Calculated properties

When the (10-10) surface plane of SrPt$_{2}$CuSi$_{2}$ (space group P-3m1) (film thickness 10.8 Å) is calculated with r2SCAN+SOC (remark: doubtful: it includes the strain energy of another functional's geometry), the surface energy is 1.6 J m-2.

We ran DFT-r2SCAN on the (101) surface plane of PdAgSn$_{4}$ (space group P4/mmm) (film thickness 15.1 Å) and found that its work function is 4.3 eV.

We ran DFT-r2SCAN on a neutral vacancy on the Se sublattice (next to 3 Ca and 3 La) in Ca$_{3}$La$_{5}$Se$_{8}$ (space group R-3m) (32-atom simulation cell) and found that its DOS within ~0.4 eV of E$_{F}$ is 0.486 states/eV per atom.

When a Pd atom occupying an Au lattice site (next to 10 Au and 2 Ni) in NiAu$_{7}$ (space group Fm-3m) (substituted fraction x = 1/28) is calculated with WC (remark: doubtful: it includes the strain energy of another functional's geometry), the substitution energy E$_{sub}$ is -0.2 eV.